Simulation summary

- Ti7Rh in Immm, (100) surface, 4.6 Å film: PBEsol surface energy γ 2.17 J m⁻²
- MnNi5 in Cmmm, (100) surface, 5.2 Å film: MACE-MPA-0 (machine-learned potential) surface energy γ 2.48 J m⁻²
- ZnSe in P4₂/mnm, tetragonal, (110) face, slab thickness = 12.1 Å: PBEsol (remark: doubtful: the cell's symmetry or starting geometry may have kept it from a lower structure) surface energy γ 1.22 J m⁻²; vs experiment: ZnSe (F-43m): surface energy = 0.6 J/m² ((110) face, fracture energy, fracture experiments)
- V₂CuGa in P2₁/m, monoclinic, (010) face, slab thickness = 9.4 Å: PET-OMat-S (machine-learned potential) surface energy γ 1.89 J m⁻²
- Ag2Cu5 in R-3m, (11-20) surface, 6.7 Å film: HSE06 (remark: doubtful: it includes the strain energy of another functional's geometry) surface energy γ 1.10 J m⁻²
- NiVO₄ in C2/c, monoclinic, (110) face, slab thickness = 9.0 Å: BLYP (remark: doubtful: it includes the strain energy of another functional's geometry) surface energy γ 0.71 J m⁻²
- Pd3In in Pm-3m, (311) surface, 7.2 Å film: HISS (remark: doubtful: it includes the strain energy of another functional's geometry) surface energy γ 1.37 J m⁻²
- Sc₄RhCu₂Ga in R3̄m, rhombohedral, (101̄0) face, slab thickness = 6.6 Å: PBEsol surface energy γ 1.65 J m⁻²
- TiGa in I4₁/amd, tetragonal, (001) face, slab thickness = 4.8 Å: PBEsol surface energy γ 1.59 J m⁻²
- BeZn₃S₄ in I4̄2m, tetragonal, (100) face, slab thickness = 7.8 Å: PBEsol surface energy γ 1.45 J m⁻²
- Ba₃CaMg in Cmcm, orthorhombic, (010) face, slab thickness = 12.1 Å: PBEsol surface energy γ 0.34 J m⁻²
- Nb₂S in C2/m, monoclinic, (100) face, slab thickness = 6.8 Å: HSE06 (remark: doubtful: it includes the strain energy of another functional's geometry) surface energy γ 1.11 J m⁻²